the Wannier-Mott model (on r²SCAN's masses and permittivity) run on CsDyCdSe3 (space group Cmcm) (remark: by the Wannier-Mott model) finished: binding energy Eb of the lowest singlet exciton (G₀W₀ bands) = 0.101 eV
the Wannier-Mott model (on r²SCAN's masses and permittivity) run on monoclinic BaSn3S4 (space group Pm) (remark: by the Wannier-Mott model) finished: binding energy Eb of the lowest singlet exciton (G₀W₀ bands) = 0.0282 eV
the Wannier-Mott model (on r²SCAN's masses and permittivity) run on tetragonal Zn5SeS4 (space group I-4m2) (remark: by the Wannier-Mott model) finished: binding energy Eb of the lowest singlet exciton (G₀W₀ bands) = 0.0527 eV